When BiSnMg3BaF (P4/nmm) (ion: Mg, by: vacancy) is calculated with the learned potential PET-MAD (on structures that it relaxed and DFT didn't), the vacancy-mediated Mg migration barrier (MLIP) is 0.50 eV.
We ran the learned potential PET-MAD (on structures that it relaxed and DFT didn't) on inverse spinel magnesium orthostannate (Imma) (ion: Mg, by: vacancy) and found that its vacancy-mediated Mg migration barrier (MLIP) is 0.51 eV and its Em(V_Mg) for 3D percolation (MLIP) is 0.93 eV.
We ran the learned potential PET-MAD (on structures that it relaxed and DFT didn't) on MgO2 (Pa-3) (ion: Mg, by: vacancy) and found that its vacancy-mediated Mg migration barrier (MLIP) is 1.75 eV and its Em(V_Mg) for 3D percolation (MLIP) is 1.75 eV.